We ran r²SCAN+rVV10 on ZrO2 in the polar orthorhombic Pca2_1 structure with La replacing 6.25% and Si replacing 3.12% of the cations, charge-balanced by vacancies on 1.56% of the O sites (fully relaxed, one Zr29La2SiO63 SQS, uniform switching through the tetragonal P4_2/nmc structure) and found that its saddle-point volume per cation site is 34.49 Å3 and its computed VBM–CBM gap (at the transition state) is 4.04 eV.
When a shorted capacitor of polar (Pca21) Hf0.5Zr0.5O2 (001) between Si-ended CoSi2(001) electrodes (10 cation planes thick, ordered alloy, fluorite-type CoSi2 strained to fit the film, abrupt single-domain model, polarization counted from cubic fluorite) is calculated with r²SCAN+rVV10 (remark: not checked against measurements), the average out-of-plane polar displacement of cations relative to anions in the bulk is 0.29 Å.
We ran a collision-limit estimate on PBE0-D3(BJ) on the gas-phase reaction Mo(vinyl)F5 → MoF5 + vinyl (remark: not checked against measurements) and found that its upper-bound log10 k(p→∞) at 200 °C, with k in s⁻¹ is 5.3, its upper-bound log10 k(p→∞) at 300 °C, with k in s⁻¹ is 7.8 and its upper-bound log10 k(p→∞) at 400 °C, with k in s⁻¹ is 9.6.
We ran rev-vdW-DF2 on the TiSi(210) slab with one O atom substituted at the Ti site 0.8 Å below its Si/Ti-terminated surface (axes b < c < a, O relaxes off the site) (remark: metastable, as the impurity lies over 1 eV lower away from the site) and found that its height of the oxygen atom over the uppermost atoms of the pristine surface is 0.46 Å, its shift of O from its lattice site is 2.33 Å, its nearest-neighbor O–Si distance is 1.72 Å, its nearest-neighbor O–Ti distance is 1.86 Å, its net charge on oxygen (Bader partitioning) is -1.30 e and its Δr_max (host atoms) is 0.17 Å.
We ran PBE0-D3(BJ)//ωB97X-D3(BJ) on the BBr2 + I⁻ channel of DEA to gaseous BBr2I (remark: not checked against measurements) and found that its thermodynamic threshold (T = 0 K) is 0.41 eV.
We ran rev-vdW-DF2 on an ordered monolayer of the amine C6H7N (R-NH2 → RNH2*, R = phenyl) on adsorbate-free monoclinic HfO2(001) surface (3.79 molecules/nm², 2 per cell) (remark: this kind of calculation missed its lab check) and found that its monolayer thickness (top atom of the uncoated surface to top atom of the molecules, excluding H) is 4.6 Å.
When the silylation channel of the gas-phase RuOF4 + Si2H6 reaction leading to RuO(SiH3)F3 + SiH3F is calculated with PBE0-D3(BJ)//ωB97X-D3(BJ) (remark: not checked against measurements; a species has a lower, rearranged form), the H(products) − H(reactants) at 298 K is -215.8 kJ mol⁻¹.
We ran LAK on r²SCAN geometries on a Ga atom (bonded to 4 O at 1.79 to 1.89 Å) in a-InGaZnO (In:Ga:Zn = 1:3:2) (undefected host, quenched structure no. 7) (remark: such values missed their lab check; a learned potential made the glass) and found that its ⁷¹Ga quadrupole coupling C_Q (eQV_zz/h) is -24.9 MHz.
When Hf(NEt2)4 adsorbed on dried amorphous SiO2, with strained, exposed Si and 1.4 free OH per nm² (coverage 0.34 per nm², reacted: HfC16H41N4 (with H from the surface, on O)) is calculated with RPBE-D3//r²SCAN+rVV10 (remark: the same calculation in r2SCAN+rVV10 missed its lab check; one small patch, and a learned potential made the glass; the surface is metastable, as it has a lower form; other products may be lower), the energy of reactive adsorption from the gas phase, negative for exothermic adsorption is -2.33 eV.
We ran r2SCAN on an extra Sn atom in organosilicate glass (SiCOH) with two methyl groups to three Si (charge 0, mean over cells) (remark: the glass is a bond-switching model) and found that its QTAIM charge of Sn at the transition state of migration is 0.59 e, its total magnetic moment at the transition state of migration is 0 Bohr magnetons, its distance between Sn and the closest neighboring atom in the activated state of migration is 1.82 Å and its network deformation energy of the glass in the activated state of the diffusion hop is 3.28 eV.
We ran PBEsol on HSE06 geometries on Si-site B (BSi) in 4H-SiC (polytype: 4H, defect charge: 0, total spin: 1/2, Si site: hexagonal, approx. defect point group: Cs) and found that its total boron spin population is 0.02 electrons, its total carbon spin population is 0.89 electrons and its total silicon spin population is 0.09 electrons.
We ran RPBE on a N interstitial (N_i) in tetragonal WSi2 (space group No. 139) (remark: not checked against measurements) and found that its relative formation energy of N (most stable site = 0) under extreme W-rich conditions, at which a native defect forms at no energy cost is 1.15 eV, its relative formation energy of N (most stable site = 0) under extreme Si-rich conditions, at which a native defect forms at no energy cost is 2.14 eV and its formation energy relative to the most stable N site, at the midpoint of the chemical potential range is 0.00 eV.
When the aqueous-phase reaction of H3PO4 with SiH(NH2)2–NHSiH3 (hydrogen-rich nitride or polysilazane cluster model) that breaks the Si–N bond (associative alternative to the lowest reaction path identified, at 1 M etchant with 3 more explicit waters) is calculated with ωB97M-V/C-PCM//B3LYP-D4 (remark: this method missed its lab check; ωB97M-V's Si-N barriers are far below those from measured etch rates), the free energy of activation ΔG_act (25 °C, max. rise from reactants or any prior minimum) is 29.9 kJ mol⁻¹.
We ran LDA on r²SCAN+rVV10 geometries on a free-standing (001) film of 6 cation layers cut from brookite (Pbca) TiO2 (indexed on a 9.2 × 5.4 × 5.1 Å cell, with 3 H2O taken up on each face per 50 Å² cell) (remark: not checked against measurements; these methods wrongly put other TiO2 phases below rutile) and found that its relative energy (bulk P42/mnm rutile plus free H2O at 0 K taken as zero) is -83.3 meV per cation and its energy of the bulk counterpart above bulk rutile (P42/mnm) is -31.7 meV per cation.
We ran PBEsol on orthorhombic LuPdGa (space group No. 62) (after r2SCAN structural relaxation, unit cell with b < a < c) and found that its ballistic conductance per unit area across the (001) plane is 0.404 ×10¹⁵ S/m², its ballistic conductance per unit area across the (100) plane is 0.610 ×10¹⁵ S/m², its ballistic conductance per unit area across the (010) plane is 0.570 ×10¹⁵ S/m², its ballistic conductance per unit area across the (110) plane is 0.619 ×10¹⁵ S/m², its ballistic conductance per unit area across the (101) plane is 0.553 ×10¹⁵ S/m² and its ballistic conductance per unit area across the (011) plane is 0.535 ×10¹⁵ S/m².
When the reaction SiCl2N(C(CH3)(NCH3))(CH3)* → Me-amd* + SiCl2* on Ni/Si-terminated NiSi(010) (axes b < a < c) (Me-amd: N,N'-dimethylacetamidinate) is calculated with RPBE//rev-vdW-DF2 (remark: not checked against measurements), the Δ_rE for separately adsorbed species is -0.98 eV.
When a Ga dangling bond (backed by three N) with added F near the interface of SiO2 on the polar faces of Al0.25Ga0.75N (in Al0.25Ga0.75N, 0.5 Å from the metal-polar Al0.25Ga0.75N(0001)/SiO2 interface (no. 1)) is calculated with r2SCAN (remark: one site in one model; one charge is only metastable; a lower structure may be missing; the passivant doesn't stay bonded at the defect; the defect moves or rebonds away from this site; the same calculation in HSE06 missed its lab check), the trap energy E_T − E_V for the 0/-1 transition, with respect to the Al0.25Ga0.75N valence band is 3.06 eV and the trap energy E_T − E_V for the -1/-2 transition, with respect to the Al0.25Ga0.75N valence band is 3.64 eV.
When the gas-phase dissociative ionization e⁻ + GeCl2(NMe3) → GeCl(NMe3) + Cl⁺ + 2 e⁻ is calculated with PBE0-D3(BJ)//ωB97X-D3(BJ) (remark: not checked against measurements), the thermodynamic threshold (T = 0 K) is 17.11 eV.
When an orthorhombic RhSi(001) slab (space group No. 62) (outer planes as cut: Rh/Rh/Si/Si at depths of 0.0/0.6/1.5/2.3 Å, axes: 5.6 × 3.1 × 6.4 Å) is calculated with RPBE//rev-vdW-DF2 (remark: not checked against measurements), the electron work function is 4.15 eV.
We ran r²SCAN+rVV10 on one H2 molecule in amorphous sp²-bonded BN (at one cell's lowest site, centred 2.99 Å from the nearest atom of the undisturbed glass, closest contact H to B 2.95 Å, at rest) (remark: the glass is a bond-switching model; for the intact gas, which may also react with the glass) and found that its highest harmonic vibrational wavenumber of the guest in the rigid glass is 4310 cm⁻¹, its 2nd highest harmonic vibrational wavenumber of the guest in the rigid glass is 290 cm⁻¹, its rigid-host harmonic frequency ω of guest mode 3 (in descending order of frequency) is 230 cm⁻¹ and its rigid-host harmonic frequency ω of guest mode 4 (in descending order of frequency) is 170 cm⁻¹.
When an O atom (bonded to 1 In and 2 Ga; 2.17 Å from the defect) at interstitial H (charge -1; as a hydroxyl; nearest metals In at 2.7 Å, In at 2.8 Å, In at 2.8 Å, Ga at 2.8 Å and Ga at 2.9 Å) in underdense amorphous InGaZnO4 of density 4.75 g/cm³ is calculated with LAK on r²SCAN geometries (remark: such values missed their lab check; a learned potential made the glass; it may ionize in a larger cell; metals trap two of the electrons, and in HSE06 such forms are almost never as stable as charge +1; includes a lasting rearrangement of the glass), the ¹⁷O quadrupole coupling C_Q (eQV_zz/h) is 5.24 MHz.
When a vacuum-separated Hf0.5Zr0.5O2 (-111) slab containing 8 cation layers and constructed from the monoclinic structure (space group P21/c) (Hf planes alternating with Zr planes, H2O coverage: 4 per 44 Å² cell on each face) is calculated with r²SCAN on r²SCAN+rVV10 geometries (remark: the same calculation in r2SCAN+rVV10 missed its lab check), the surface energy γ (mean of both faces, relative to the crystal and free H2O at 0 K) is -0.43 J m-2 and the total-energy change on adsorption per H2O added to the pristine slab (negative if stabilizing) is -1.112 eV.
We ran r²SCAN-D4//ωB97X-D3(BJ) on the gas-phase dissociative electron attachment e⁻ + Mo(NtBu)F → MoF⁻ + NtBu (remark: not checked against measurements; a ground state's spin is unsure) and found that its thermodynamic threshold (T = 0 K) is 4.10 eV.
When the gas-phase reaction CoCp2 + Si(OH)(NH2)3 → Co(OSi(NH2)3)Cp + CpH (second reactant: a molecular model of a silanol on nitride; surface modeled: silicon nitride) is calculated with ωB97X-D3(BJ) (remark: the new group bends back onto the metal, which a surface may not allow; a ground state's spin is unsure), the reaction entropy change ΔS at 298 K and a pressure of 1 bar is 15.1 J/(mol K) and the ZPE contribution to the enthalpy of reaction is 2.1 kJ mol⁻¹.